## Sc₂O₃ (space group R3̄c, No. 167)
r²SCAN results
total-energy difference E − E_Pna21: -57.83 meV per atom

## ZnGeN2 (space group P21/c)
r²SCAN results
remark: doubtful: it includes the strain energy of another functional's geometry
total-energy difference E − E_Pna21: 80.65 meV per atom

## quartz (SiO₂) (space group P3₂21, No. 154)
PBE+D3(BJ) results
total-energy difference E − E_Pna21: -14.71 meV per atom

## MgSiN₂ (space group R3̄m, No. 166)
SCAN results
remark: doubtful: it includes the strain energy of another functional's geometry
total-energy difference E − E_Pna21: 288.1 meV per atom